Task: estimate the DFT-HSE06 result for a (10-10)-cut slab of Ag₆CaSr₂ (~7 Å thick ({11-20} of the parent hexagonal lattice), outermost Ag replaced by Au).
Answer: calculated band gap 0.0 eV

Q: What does DFT-HSE06 give for aluminum on the iron site (AlFe) in AuFe₄Zr (space group F-43m) (1-in-16 replacement)?
A: The density of states N(E) averaged over approximately EF ± 0.4 eV is 0.432 states/eV per atom, the spin polarization near the Fermi level is -22.61 %, the total spin moment per cell is 38.86 Bohr magnetons and the maximum site-projected spin moment is 3.089 Bohr magnetons.

Task: estimate the SCAN+rVV10 result for La2Au3Ga5 (space group P-4m2).
Answer: density of states N(E) averaged over approximately EF ± 0.4 eV 0.430 states/eV per atom

Q: What does DFT-r2SCAN give for PbOsVLi (space group F-43m)?
A: The mean atomic volume is 16 Å³ per atom.

Task: estimate the r2SCAN+rVV10 result for W₈SiSe₁₅ (space group P3m1).
Answer: cell parameter a 6.643 Å and unit-cell parameter c 12.97 Å

Task: estimate the r2SCAN-L result for Sn₂NbSe₅S (space group Cm) (remark: doubtful: it includes the strain energy of another functional's geometry).
Answer: mixing enthalpy with respect to C2/m NbSn₂S₆ and C2/m NbSn₂Se₆ -7.178 meV/atom

Q: What does DFT-PBEsol give for the neutral antimony vacancy (VSb) (8-fold site) in LaMgSb₂ (space group P4/nmm) (64-atom supercell)?
A: The density of states N(E) averaged over approximately EF ± 0.4 eV is 0.496 states/eV per atom.

Task: estimate the DFT-HSE06 result for the (110) surface of Ba2SrCa (space group F-43m) (13.3 Å film) (remark: doubtful).
Answer: density of states N(E) averaged over approximately EF ± 0.2 eV 1.218 states/eV per atom

Task: estimate the HLE17 result for the (100) Zn₂AgBO₄ surface (space group I-42m) (film thickness 11.8 Å).
Answer: E_vac − E_CBM 6.3 eV

Q: What does PET-OMat-S (machine-learned potential) give for AuCa₆Sb₂ (space group P-62m) (remark: without LO-TO splitting)?
A: The highest Γ-point phonon frequency is 215 cm-1.

Q: What does DFT-r2SCAN give for the neutral hafnium vacancy (VHf) (site 3 of 3) in TiHf₆C₇ (space group R-3m) (42-atom supercell)?
A: The average displacement of first-nearest-neighbor atoms away from the defect site is 0.119 Å and the largest atomic shift in the host crystal is 0.121 Å.

Task: estimate the r2SCAN+SOC result for Cu₄Ta₅Ge₄ (space group P-1).
Answer: density of states N(E) averaged over approximately EF ± 0.4 eV 0.273 states/eV per atom

Q: What does DFT-r2SCAN give for Sc₄P₃S (space group Cmmm)?
A: The density of states N(E) averaged over approximately EF ± 0.4 eV is 0.238 states/eV per atom.

Q: What does DFT-r2SCAN give for iron on the zinc site (FeZn) in rock-salt zinc monoxide (1-in-16 replacement) (remark: doubtful: the moment doesn't fit the electron count, so bands are partly filled on this k-mesh)?
A: The total spin moment per cell is 4.406 Bohr magnetons and the maximum site-projected spin moment is 3.744 Bohr magnetons.

Task: estimate the DFT-HSE06 result for Bi substituting for Te (site 5 of 5) in MgHg4Te5 (space group Cm) (1 in 15) (remark: doubtful: it includes the strain energy of another functional's geometry).
Answer: ΔE_sub 1.9 eV

Q: What does PET-MAD-S 1.6 (machine-learned potential) give for InAg₂Au₃ (space group Pmmn)?
A: The G_VRH is 18.79 GPa, the Hill Young's modulus EH is 52.88 GPa, the polycrystalline Poisson's ratio ν (Hill average) is 0.407, the longitudinal sound speed in the polycrystalline material is 2.933 km s⁻¹, the polycrystalline transverse sound velocity is 1.160 km s⁻¹ and the Debye temperature ΘD from the average sound velocity is 148.6 K.

Task: estimate the DFT-r2SCAN result for Ba2In2O5 (space group C2/c).
Answer: cell parameter a 10.41 Å, cell parameter along the b axis 5.986 Å and unit-cell parameter c 10.40 Å

Task: estimate the r2SCAN+SOC result for GaZr₃Se (space group Cmcm).
Answer: calculated band gap 0.0 eV

Task: estimate the DFT-r2SCAN result for SrLi₂Na₂P₂ (space group R-3m).
Answer: formation enthalpy -0.8 eV per atom

Q: What does DFT-HSE06 give for the neutral antimony vacancy (VSb) in BiIn₂SbTe₄ (space group P2/m) (32-atom supercell)?
A: The calculated occupied-unoccupied gap is 0.000 eV.

Q: What does MS0 give for the (100) SnPbSe₂ surface (space group P4/nmm) (film thickness 8.7 Å)?
A: The ionization potential is 4.4 eV.

Task: estimate the DFT (LDA) result for antimony on the lead site (SbPb) (site 4 of 4) in Pb₄MgS₂Se₃ (space group Cm) (1-in-12 replacement) (remark: doubtful: it includes the strain energy of another functional's geometry).
Answer: ΔE_sub 1.4 eV

Q: What does HSE06+D3 give for a sheet of Li2PdI6 (space group P-31m) (1 layer)?
A: The calculated band gap is 1.5 eV.

Task: estimate the DFT-HSE06 result for the (11-20) In₂SrP₂ surface (space group R-3m) (film thickness 4.1 Å).
Answer: E_vac − E_CBM 2.4 eV

Task: estimate the SevenNet-l3i5+D3(BJ) (machine-learned potential) result for bromine on the oxygen site (BrO) in cubic strontium titanium trioxide (space group Pm-3m) (1-in-24 replacement).
Answer: ΔE_sub 5.3 eV

Q: What does HSE12s give for the (010) surface of MgCd2S3 (space group Cmc21) (3.5 Å film)?
A: The calculated minimum vertical band gap is 3.595 eV.

Q: What does DFT-HSE06 give for the (001) VTaB₃ surface (space group Cmcm) (film thickness 4.6 Å)?
A: The density of states N(E) averaged over approximately EF ± 0.2 eV is 0.355 states/eV per atom.

Q: What does DFT-r2SCAN give for the (010) surface of Al5As3Sb2 (space group Cm) (6.2 Å film)?
A: The ionization potential is 5.4 eV.

Q: What does DFT-HSE06 give for InNi₂Np₂ (space group P4/mbm) (remark: not the ground state)?
A: The density of states N(E) averaged over approximately EF ± 0.2 eV is 0.607 states/eV per atom, the spin polarization near the Fermi level is 30.17 % and the maximum site-projected spin moment is 3.556 Bohr magnetons.

Task: estimate the DFT-PBEsol result for boron on the carbon site (BC) (site 1 of 3) in EuH₂C₂O₆ (space group Amm2) (1-in-8 replacement).
Answer: total spin moment per cell 25 Bohr magnetons and maximum site-projected spin moment 6.250 Bohr magnetons

Q: What does HSE12 give for Y2FeC2 (space group C2/m)?
A: The density of states N(E) averaged over approximately EF ± 0.4 eV is 0.248 states/eV per atom, the spin polarization near the Fermi level is -30.20 % and the maximum site-projected spin moment is 2.470 Bohr magnetons.

Q: What does DFT-r2SCAN give for Cd substituting for In in Ba2RuInO6 (space group Fm-3m) (1 in 4) (remark: not the ground state)?
A: The total spin moment per cell is 11 Bohr magnetons and the maximum site-projected spin moment is 1.760 Bohr magnetons.